Simulation summary

DFT (r2SCAN) predicts that Nb4TiN14 (Cmmm) has a net spin moment of 0.00 μB per atom. r2SCAN+rVV10 gives BiPbNaSe3 (Imm2) a net spin moment of 0.00 μB per atom. DFT (PBEsol) gives NbB4 (P63/mmc) a net spin moment of 0.00 μB per atom. hybrid DFT (HSE06) predicts that In2ZnS4 (I-4) has a net spin moment of 0.00 μB per atom. r2SCAN+U+rVV10 gives NiO2 (Pbcn) a net spin moment of 0.00 μB per atom. DFT (r2SCAN) predicts that HfPr2As2F4 (P-3m1) (remark: 4f moments left out) has a net spin moment of 0.00 μB per atom. DFT (PBEsol) gives ZrFeTe (F-43m) a net spin moment of 0.00 μB per atom. rev-vdW-DF2 gives Ag3Br (Pmma) a net spin moment of 0.00 μB per atom.